Computed values

| Compound | Symmetry | System | Functional | Result |
|---|---|---|---|---|
| zinc-blende InP | F-43m | Sb on In's site | r²SCAN+rVV10 | Bader charge of the Sb atom (defect charge +2) 0.88 e; Bader charge of the Sb atom (defect charge +1) 0.80 e; Bader charge of the Sb atom (defect charge 0) 0.76 e |
| ordered InAs0.25P0.75 | P-43m | Sb_P defect, ordered alloy | r²SCAN+rVV10 | Bader charge of the Sb atom (defect charge 0) -0.57 e |
| 2H-WSe2 | - | Sb_Se defect | r²SCAN+rVV10 | Bader charge of the Sb atom (defect charge -1) -0.06 e |
| rhombohedral GeTe | - | Sb_Ge defect | r²SCAN+rVV10 | Bader charge of the Sb atom (defect charge +1) 0.53 e |
| trigonal Te | - | Sb_Te defect | r²SCAN+rVV10 | Bader charge of the Sb atom (defect charge -1) 0.33 e |
| ordered In0.125Al0.875N | Cm | Sb_In defect, ordered alloy | r²SCAN | Bader charge of the Sb atom (defect charge +2) 2.36 e; Bader charge of the Sb atom (defect charge +1) 1.85 e; Bader charge of the Sb atom (defect charge 0) 1.47 e |
| alpha-Al2O3 | R-3c | Sb on Al's site | r²SCAN | Bader charge of the Sb atom (defect charge +2) 3.14 e; Bader charge of the Sb atom (defect charge 0) 2.04 e; Bader charge of the Sb atom (defect charge -1) 1.40 e; Bader charge of the Sb atom (defect charge -2) 0.72 e; Bader charge of the Sb atom (defect charge -4) -0.63 e |
| CuAu-ordered Ga0.5Al0.5As | P-4m2 | Sb_Ga defect, ordered alloy | r²SCAN | Bader charge of the Sb atom (defect charge +2) 0.60 e; Bader charge of the Sb atom (defect charge +1) 0.60 e; Bader charge of the Sb atom (defect charge 0) 0.59 e |
| hexagonal InN | - | Sb_In defect | r²SCAN | Bader charge of the Sb atom (defect charge +2) 2.30 e |
| Zn4SeS3 | P-43m | Sb on Se's site, an ordered alloy | r²SCAN | Bader charge of the Sb atom (defect charge +5) 1.29 e; Bader charge of the Sb atom (defect charge +1) -0.14 e; Bader charge of the Sb atom (defect charge -1) -0.56 e |
| zinc blende AlP | F-43m | Sb_P defect | r²SCAN | Bader charge of the Sb atom (defect charge +1) -1.70 e; Bader charge of the Sb atom (defect charge 0) -1.97 e |
| ordered Hf0.5Zr0.5O2 | Cmmm | Sb_Hf defect | r²SCAN | Bader charge of the Sb atom (defect charge +1) 3.10 e; Bader charge of the Sb atom (defect charge -1) 2.09 e |
| zinc blende ZnTe | - | Sb_Zn defect | r²SCAN+rVV10 | Bader charge of the Sb atom (defect charge +2) 0.61 e; Bader charge of the Sb atom (defect charge +1) 0.61 e; Bader charge of the Sb atom (defect charge 0) 0.39 e; Bader charge of the Sb atom (defect charge -1) 0.25 e; Bader charge of the Sb atom (defect charge -2) -0.02 e |
| tetragonal PbTiO3 | - | Sb_Pb defect | r²SCAN | Bader charge of the Sb atom (defect charge +3) 2.97 e; Bader charge of the Sb atom (defect charge +1) 2.00 e |